Calculated properties

## (2×1) reconstruction of clean Si(001), band of the Ge-H stretch of GeH bonded to Ge and two Si (one mode per cell) at the reacting site after the step SiH2Cl2(g) → SiHCl2* + H* (at the two atoms of one dimer (bare Ge and bare Ge)), 2.4 nm² cell
GGA-PBEsol results
remark: the product may have lower forms
harm. freq.: 2011 cm⁻¹